Calculated properties

Compound  Space group  Functional  Remark  Alloy formation enthalpy from the P3m1 parent compounds K3Na3Bi2 and K3Na3Sb2 [meV per atom]
K6Na6BiSb3  Cm  WC  doubtful: it includes the strain energy of another functional's geometry  -0.170